Calculated properties

crystal  symmetry  theory  result
Zn<sub>2</sub>SrSb<sub>2</sub>O<sub>8</sub>  #147  MACE-MPA-0 (machine-learned potential)  isotropic shear modulus μ (Hill approximation) 17.58 GPa; modulus of elasticity (Hill average) 48.47 GPa; C<sub>11</sub> 105.5 GPa; C<sub>12</sub> 59.84 GPa; C<sub>13</sub> 44.80 GPa; C<sub>33</sub> 93.20 GPa
In<sub>2</sub>Pt<sub>9</sub>W  #123  PET-MAD-S 1.6 (machine-learned potential)  isotropic shear modulus μ (Hill approximation) 75.88 GPa; modulus of elasticity (Hill average) 200.4 GPa; C<sub>11</sub> 281.8 GPa; C<sub>12</sub> 145.2 GPa; C<sub>13</sub> 139.3 GPa; C<sub>33</sub> 267.7 GPa
Cu4Ag4Al  Cm  PET-OMat-S (machine-learned potential)  isotropic shear modulus μ (Hill approximation) 28.07 GPa; modulus of elasticity (Hill average) 77.47 GPa; maximum phonon frequency at Γ (simulation cell) 237.9 cm-1; Poisson's ratio from the Hill-averaged bulk and shear moduli 0.380; isotropic aggregate V<sub>P</sub> 4.048 km/s; transverse elastic wave velocity in the polycrystal 1.780 km/s
Ni<sub>3</sub>MnTeSe<sub>3</sub>  #160  MACE-MPA-0 (machine-learned potential)  isotropic shear modulus μ (Hill approximation) 16.52 GPa; modulus of elasticity (Hill average) 43.31 GPa; maximum phonon frequency at Γ (simulation cell) 283.3 cm-1; mixing energy relative to MnNi<sub>3</sub>Se<sub>4</sub> and MnNi<sub>3</sub>Te<sub>4</sub> in the P-43m structure 2.058 meV/atom; Poisson's ratio from the Hill-averaged bulk and shear moduli 0.310; isotropic aggregate V<sub>P</sub> 3.125 km/s
Hg<sub>4</sub>CdSe<sub>3</sub>S<sub>2</sub>  #1  Stillinger-Weber (force field)  isotropic shear modulus μ (Hill approximation) 23.18 GPa; modulus of elasticity (Hill average) 61.32 GPa; maximum phonon frequency at Γ (simulation cell) 341.9 cm-1; mixing energy relative to CdHg<sub>4</sub>Se<sub>5</sub> and CdHg<sub>4</sub>S<sub>5</sub> in the I-4 structure 1.635 meV/atom; Poisson's ratio from the Hill-averaged bulk and shear moduli 0.323; isotropic aggregate V<sub>P</sub> 3.430 km/s
Rh3GeBi2  Cmc21  MACE-MPA-0 (machine-learned potential)  isotropic shear modulus μ (Hill approximation) 37.11 GPa; modulus of elasticity (Hill average) 99.40 GPa; Poisson's ratio from the Hill-averaged bulk and shear moduli 0.339; isotropic aggregate V<sub>P</sub> 3.659 km/s; transverse elastic wave velocity in the polycrystal 1.805 km/s; θ<sub>D</sub>^el 224.4 K
BiAgPdNi<sub>5</sub>  #38  PET-OMat-S (machine-learned potential)  isotropic shear modulus μ (Hill approximation) 45.75 GPa; modulus of elasticity (Hill average) 124.4 GPa; mixing energy relative to Pd<sub>6</sub>AgBi and Ni<sub>6</sub>AgBi in the P4/mmm structure 17.90 meV/atom; Poisson's ratio from the Hill-averaged bulk and shear moduli 0.360; isotropic aggregate V<sub>P</sub> 4.401 km/s; transverse elastic wave velocity in the polycrystal 2.059 km/s
CoPt3Ni2  Cmmm  PET-OMat-S (machine-learned potential)  isotropic shear modulus μ (Hill approximation) 89.52 GPa; modulus of elasticity (Hill average) 232.9 GPa; Poisson's ratio from the Hill-averaged bulk and shear moduli 0.301; isotropic aggregate V<sub>P</sub> 4.464 km/s; transverse elastic wave velocity in the polycrystal 2.382 km/s; θ<sub>D</sub>^el 333.9 K